When KNaPdH₄ (#119) is calculated with DFT (PBE), the calculated density is 2.480 g/cc, the average nearest-neighbor distance is 1.958 Å, the a-axis length is 5.645 Å, the c lattice constant is 7.252 Å and the mean K-site bond distance (CN = 8) is 2.718 Å.
When YGe2NbO8 (I-4) is calculated with DFT (LDA), the formation energy is -2.79 eV/atom.
When MgZn₃Se₂Te₂ (#156) (under biaxial strain of +0.8% in the (0001) plane) is calculated with hybrid DFT (HSE06), the computed minimum direct band gap is 1.732 eV.
When HgZn7SeTe7 (Pm) (+1% uniaxial strain along [001]) is calculated with HSE06@PBE, the computed minimum direct band gap is 1.256 eV.
When 3C-SiC (F-43m) (+2.25% biaxial strain in the (110) plane, other dimensions held) is calculated with DFT (PBE), the energy relative to the unstrained structure is 17.56 meV/atom and the average in-plane stress (σxx + σyy)/2 (tensile > 0) is 11.59 GPa.
We ran DFT (PBEsol) on SnWO₅ (#5) and found that its electron band mass is 1.22 m_0.
When LiIr (#187) is calculated with DFT (PBEsol), the minimum optical phonon frequency ω_min at the Γ point (imaginary modes negative) is 193.8 cm^-1.
We ran DFT (PBE) on lead titanate (PbTiO₃) (#221) (constrained to the BaTiO₃ lattice) and found that its bulk modulus B0 is 141 GPa. When unstrained PbTiO3 (tetragonal perovskite, P4mm) is measured, the bulk modulus is 85.7 GPa (X-ray diffraction).
When FeNiB2 (Pmc21) (-2.25% uniaxial strain along [100]) is calculated with DFT (PBE), the longest center-to-vertex distance in the Ni coordination polyhedron is 2.160 Å and the average strain perpendicular to the loading direction is 0.834 %.
When MoSn₂S₃Se₃ (#156) is calculated with rev-vdW-DF2 (remark: doubtful), the electronic density of states near the Fermi level (within about 0.2 eV) is 0.210 states/eV per atom.
When Cu₂InAlO₄ (#164) is calculated with DFT (r2SCAN), the average volume per atom is 11.8 Å3/atom.
We ran DFT (PBEsol) on Sn₃STe₂ (#164) (uniaxial strain ε = +1% along [0001]) and found that its computed band gap Eg is 0.00 eV.